crystal	symmetry	system	method	remark	result
amorphous Si3N4 with 4.3 NH2 and 4.3 NH per nm²	-	reaction N-H* + MoCl5 → N-MoCl4* + HCl at a full inhibitor layer of dichlorodimethylsilane (bound by SiMe2Cl2 + H* → SiC2H6Cl* + HCl; 2.6 per nm²), 1.16 nm² cell, gas at 10 Pa	transition-state theory on r2SCAN+rVV10	not checked against measurements; from a constrained structure, not a true saddle; its edge-sharing tetrahedra may be unusually reactive; its electronic state is in doubt; one patch of a glass that a learned potential made; the slab has a lower form; with estimated vibrations	Arrhenius activation energy of the surface reaction starting from the adsorbed state at 400 °C 0.76 eV; log₁₀ of the Arrhenius prefactor for the surface reaction starting from the adsorbed state, in s⁻¹, at 400 °C 10.7; log10 of the surface reaction rate constant relative to the adsorbed state, k in s⁻¹, T = 400 °C 5.0
3C-SiC	F-43m	Ru on Si's site, neutral, 1e20 defects/cm³, 300 K, relaxation-time approximation	r2SCAN + T-matrix and Boltzmann transport	this method missed its lab check; may not be converged in the phonon mesh	phonon frequency at 50% thermal conductivity accumulation 2.6 THz; phonon mean free path at 50% cumulative thermal conductivity 920 nm
the gas-phase reaction Rh(allyl)(cod) → Rh(cod) + allyl	-	cod: 1,5-cyclooctadiene	a collision-limit estimate on PBE0-D3(BJ)	not checked against measurements	upper-limit estimate of log10(k_∞ / s⁻¹) at T = 200 °C -13.3; upper-limit estimate of log10(k_∞ / s⁻¹) at T = 300 °C -7.5; upper-limit estimate of log10(k_∞ / s⁻¹) at T = 400 °C -3.4
amorphous Ga-Zn oxide (Ga:Zn = 5:1)	-	O atom (bonded to 3 Ga; 2.84 Å from the defect) at an O vacancy holding two H (charge 0; as two H on metals; the missing O was bonded to 2 Ga and 2 Zn; nearest metals Zn at 1.8 Å, Ga at 2.0 Å, Ga at 2.1 Å, Zn at 2.3 Å and Ga at 3.3 Å)	DFT (r2SCAN)	such values missed their lab check; a learned potential made the glass	¹⁷O C_Q -5.15 MHz; η (EFG) 0.85
m-ZrO₂(1̄11) hydroxylated with 4.5 bridging OH nm⁻²	-	3-hexyne adsorbed, 1.33 nm² of surface per supercell	transition-state theory on r2SCAN+rVV10	not checked against measurements	activation energy for molecular desorption from the Arrhenius equation at 250 °C 0.71 eV; log10 of the desorption prefactor of the molecularly adsorbed species in s⁻¹ at 250 °C 17.1; log10 of the molecular desorption rate constant in s⁻¹ at 150 °C 8.6; log10 of the molecular desorption rate constant in s⁻¹ at 250 °C 10.2; log10 of the molecular desorption rate constant in s⁻¹ at 350 °C 11.3; log10 of the molecular desorption rate constant in s⁻¹ at 450 °C 12.1
a-SiO₂ with F at an areal density of 4.1 × 10¹⁴ cm⁻²	-	etch step (*O)SiF3 + CHF3(g) → *OCHF2 + SiF4(g) (CHF3 breaking the last Si-O back bond; once the site has reacted with 1 HF), initial coordination shell of the reacting Si: 3 F at 1.56, 1.57 and 1.57 Å plus 1 O at 1.61 Å, scissile bond 1.61 Å, supercell area 1.45 nm²	transition-state theory on HSE06-D3(BJ)//r2SCAN+rVV10 with a ωB97M-V cluster correction	r2SCAN+rVV10 missed its lab check on barriers; one patch of a glass that a learned potential made; one site of one small amorphous model; the surface is metastable, as it has a lower form	log10 reaction rate (s⁻¹ per free site, from gas, 1 Torr, 25 °C) -40.2; log10 reaction rate (s⁻¹ per free site, from gas, 1 Torr, 250 °C) -22.6; log10 reaction rate (s⁻¹ per free site, from gas, 1 Torr, 600 °C) -13.1; decadic logarithm of the barrier-crossing rate constant in s⁻¹ from the adsorbed state at 25 °C -31.0; decadic logarithm of the barrier-crossing rate constant in s⁻¹ from the adsorbed state at 250 °C -12.6
intermediate formed when Ta(CH₃O)₅ undergoes gas-phase ligand exchange with AlH₃ to yield TaH(CH₃O)₄ and AlH₂(CH₃O)	-	spin multiplicity 1, containing both the breaking and the forming bonds	PW6B95-D3(BJ)//ωB97X-D3(BJ)	not checked against measurements	enthalpy at 298 K with respect to the infinitely separated reactants -172.3 kJ mol⁻¹
the gas-phase reaction LiBr → Li + Br	-	-	PBE0-D3(BJ)	-	reactant Li-Br distance to the leaving group 2.170 Å; summed Wiberg-Mayer bond order to the departing ligand 0.34; relaxed force constant of the breaking bond 120 N/m; net Bader charge on the leaving group in the reactant -0.92 e; vertical bond dissociation energy, electronic energy only 410 kJ mol⁻¹
amorphous In-Ga-Zn oxide (In:Ga:Zn = 10:1:1)	-	In atom (with a share of the trapped electrons; neighbours O at 2.05, 2.15 and 2.28 Å; nearest metal In at 2.88 Å; 1.3 Å from the defect) at an O vacancy (charge 0; the missing O was bonded to 3 In; nearest metals In at 1.3 Å, In at 1.9 Å, In at 2.5 Å, In at 3.6 Å and In at 3.6 Å)	DFT (r2SCAN)	a learned potential made the glass; includes a lasting rearrangement of the glass	increase in s-electron count within the atomic sphere relative to the same atom without the defect 0.21
Si(OSiH₃)₃-H + NH₂O⁻ (Si-H cleavage in water, Si native oxide cluster model)	-	1 M etchant, 3 more waters treated explicitly, associative channel	PBE0-D3(BJ)/SMD//B3LYP-D4	this method missed its lab check	free energy of activation ΔG_act (25 °C, max. rise from reactants or any prior minimum) 49.6 kJ mol⁻¹; log10(k_Eyring/s⁻¹) per bond at 25 °C with 1 mol/L etchant 4.1
TaNiB	Cmcm	r2SCAN structure, axes c < a < b	r2SCAN + Boltzmann transport with a constant mean free path	not checked against measurements	three-axis-averaged transverse orbital Δρ/ρ(0) at Bℓ = 100 T nm (ℓ the mean free path) 1.3 %; three-axis-averaged transverse orbital Δρ/ρ(0) at Bℓ = 1000 T nm (ℓ the mean free path) 45 %; orbital Δρ/ρ (B ∥ I, three-axis average, Bℓ = 100 T nm) 0.50 %; orbital Δρ/ρ (B ∥ I, three-axis average, Bℓ = 1000 T nm) 12 %
AlN(0001) with 0.75 ML NH₂ and 0.25 ML NH₃ together capping every top Al atom	-	Al atom (bonded to 2 C and Cl, and to N of the surface) of intact adsorbed AlMe2Cl, coverage = 1.00/nm2	HSE06 ΔSCF on r2SCAN+rVV10 geometries	its lab check passed, but had no case like this; the slab has an unscreened polarization field; the slab's own field lowers the top's lines by roughly 0.55 eV against the substrate's	ΔE_B(Al 2p3/2) relative to the substrate line -0.33 eV
AlCl adsorbed on the Mo (321) facet	-	-	r2SCAN+rVV10//rev-vdW-DF2	the same calculation in rev-vdW-DF2 missed its lab check on binding energies	harmonic free energy of adsorption at 10 Pa and 200 °C -2.98 eV; harmonic free energy of adsorption at 10 Pa and 300 °C -2.74 eV; harmonic free energy of adsorption at 10 Pa and 400 °C -2.50 eV
model 2 of the amorphous SiO₂/amorphous InGaZnO₄ heterostructure	-	O atom (bonded to 1 Si at 1.65 Å and 2 Zn at 1.87 to 2.08 Å; 0.1 Å into the amorphous InGaZnO4 from the interface) in a stack	r2SCAN ΔSCF on HSE06 geometries	atoms' shifts narrowly missed their lab check; one small model of the interface	O 1s CLS vs. mean BE inside a-InGaZnO₄ 1.45 eV
HfCp(NMe2)3 adsorbed on TiN(111), with a full layer of O in the places of the next N	-	intact molecule, surface coverage 0.68 nm^-2	r2SCAN+rVV10	an idealized termination; a bond of the surface opens	adsorbate charge state from Bader charge analysis (net charge, electron gain negative) 0.30 e; adsorption-induced work function change -2.18 eV
interstitial hydrogen near the SiO₂-on-Si₀.₇₅Ge₀.₂₅(110) interface, Si₀.₇₅Ge₀.₂₅ strained to Si	-	0.1 Å into the Si0.75Ge0.25 from interface 2, bonded to 1 O at charge +1, bonded to 1 Si at charge -1	DFT (r2SCAN)	one site in one model; shallow levels aren't counted; its depth differs with its charge	equilibrium trap charge state with the Fermi level at E_v of Si₀.₇₅Ge₀.₂₅ 1 e; q(E_F = E_CBM), Si₀.₇₅Ge₀.₂₅ -1 e
transition state in the aqueous cleavage of the Si-Si bond of Si(SiH3)(OH)2-SiH3 (a cluster model of silicon) by H3PO4	-	3 further explicit waters, etchant at 1 mol/L, direct path with no adduct; at this point: Si-O forms, Si-Si breaks and 3 H transfers	B3LYP-D4/C-PCM	-	silicon–silicon separation along the bond to the leaving group 3.463 Å; magnitude of the imaginary frequency ν‡ 42 1/cm; r(Si–O, forming) 1.670 Å; entering group–reaction centre–leaving group angle 172 °
polar o-ZrO₂ with 6.25% of the cations replaced by Y, placed by filling adjacent cation planes normal to its b axis in turn, and 1.56% of the O sites vacant for compensation	-	fully relaxed Zr₃₀Y₂O₆₃ supercell	DFT (PBEsol)	-	tr(ε^S)/3 (static, relative) 27.1; mean optical dielectric constant 5.42; ε_11^S (static, a = long axis) 22.6; clamped static relative permittivity along b 28.5; static dielectric constant parallel to the polarization axis c at constant strain 30.2
bare Ru(0001)	-	Cl atom (in Cl3Si; bonded to Si, and to Ru of the surface; one of 2 alike) of reacted SiCl4 (split into Cl3Si (on Ru) and Cl (on Ru)), coverage 0.99 per nm²	RPBE ΔSCF on r2SCAN+rVV10 geometries	its lab check passed, but had no case like this; other products may be lower	Cl 2p3/2 core-electron binding energy (CEBE) from E_F on a scale anchored to one measured line 199.16 eV
InGaZnO₄ (R3m) doped with hafnium to 7.7×10²⁰ atoms/cm³ (6.25% of the zinc sites)	-	crystalline, Ga and Zn in distinct layers, ordered neutral dopants, lattice constants fixed at pristine r2SCAN values, SOC neglected	DFT (r2SCAN)	the same calculation in HSE06 missed its lab check	E_F − E_VBM 3.183 eV; absorption-edge blueshift 1.462 eV; electron effective mass from the plasma frequency 0.500 m₀; bare plasma frequency ω_p 2.06 eV
amorphous TiO₂ surface with an OH density of 4.1 nm⁻²	-	reaction Mo(MeCp)(CO)2(NO) → Mo(CO)2(NO)* + MeCp* (Mo(MeCp)(CO)2(NO) = dicarbonyl(methylcyclopentadienyl)(nitrosyl)molybdenum), lateral cell area 1.46 nm², under 10 Pa of gas	transition-state theory on optB88-vdW//r2SCAN+rVV10	r2SCAN+rVV10 missed its lab check on sticking probabilities; a lower path may exist; one patch of a glass that a learned potential made; the product can fall back, so it assumes a further step that takes 1 s; the saddle may be that of another motion; with estimated vibrations	log10 of the site-normalized net reaction rate in s⁻¹ at 150 °C, with competing channels neglected -10.3; log10 of the site-normalized net reaction rate in s⁻¹ at 250 °C, with competing channels neglected -10.6; log10 of the site-normalized net reaction rate in s⁻¹ at 350 °C, with competing channels neglected -11.2; log10 of the site-normalized net reaction rate in s⁻¹ at 450 °C, with competing channels neglected -11.7
otherwise clean InP(001)-2×4 with mixed dimers	-	reaction AsH3(g) + Cl* → AsH2* + HCl(g) (exchange with a surface group; the molecule's H atom bonds to the surface group's Cl atom, and the rest of the molecule stays on the surface) at a surface In atom, a neighbouring P bears H, 2.77 nm² cell	r2SCAN+rVV10	-	TS distance between the H and Cl atoms that become bonded 1.44 Å; d(As–H) at the TS (bond cleaved) 1.99 Å; d(In–Cl) at the TS (bond cleaved) 2.80 Å; lower bound on the magnitude of the imaginary frequency at the transition state 89 1/cm
interfacial In in the Cu(111)/TaN(111) coincidence cell (rocksalt TaN terminated by Ta)	-	solute coverage 1 atom per 0.72 nm², 13:9 coincidence cell, 13.9° rotation, TaN strained -2.3% and -2.3%	DFT (r2SCAN)	not checked against measurements; an idealized interface, with no sites tried inside the TaN; the partner has distorted	impurity segregation energy from substitutional solution in bulk copper, energetically most favourable site (negative if bound) -0.28 eV
gaseous Os(OH)3	-	name: trihydroxoosmium	ωB97M-V//ωB97X-D3(BJ)	-	spin multiplicity of the ground state 2